DFT results

We ran r2SCAN+rVV10 on SnBaF₆ in R-3, no. 148 and found that its D_calc is 5.41 g/cc, its energy relative to competing phases is -121 meV atom⁻¹ and its cohesion energy is 4.80 eV atom⁻¹.
We ran strained cells' stresses (r2SCAN+rVV10) on InNaS₂ in R-3m, no. 166 and found that its longitudinal modulus used as AMSET input is 105 GPa.
We ran DFT (r2SCAN) on C15 W₂Hf(111) and found that its surface energy is 3.5 J/m2.
When Zr₂Hf₂C₃ in C2/m, no. 12 is calculated with Ziman's formula (on r2SCAN's electron-phonon coupling, with PBEsol's spin-orbit correction), the relative increase in electron-phonon resistivity with temperature at room temperature in r²SCAN (spin-orbit correction included, if any) is 0.462 % per K.
When B2 RuZr(211) in Pm-3m, no. 221 is calculated with DFT (r2SCAN), the surface energy is 2.4 J/m2.
We ran DFT (r2SCAN) on CdSbP in R3m, no. 160 and found that its principal plasma energy ratio ħω_p,mid/ħω_p,max is 0.96, its α_sol (flat surface) is 33 %, its daylight transmittance at a film thickness of 10 nm is 20 %, its −Re(ε)/Im(ε) at a wavelength of 633 nm is 0.40, its reflectance R at λ = 633 nm is 66 % and its difference in %R between polarizations (λ = 633 nm) is 7 points.
We ran at 0 K, r2SCAN+rVV10 on TlAsO₂ in Pca2₁, no. 29 and found that its maximum clamped Pockels coefficient r^S is 0.80 pm/V, its maximum n³r (clamped) is 9.2 pm/V and its best-direction ratio of clamped n³r to the dielectric constant along the field is 0.44 pm/V.
When ordered AgAlTe₁.₅S₀.₅ in C2, no. 5 is calculated with Boltzmann equation in r2SCAN+rVV10, the proportion of κ_lat due to interband phonon tunnelling at room temperature (r2SCAN with vdW interactions) is 8.30 %, the ratio of κL in the most conductive direction to that in the least conductive at room temperature (Boltzmann transport, r²SCAN) is 1.39, the κ_lat along the lowest-conductivity axis (T = 300 K, BTE, r²SCAN) is 0.77 W/(m K), the mode-averaged phonon linewidth normalized by frequency at room temperature in r2SCAN with van der Waals corrections is 3.2 % and the directionally averaged lattice thermal conductivity κL at room temperature from the r2SCAN phonon BTE is 0.95 W/(m K).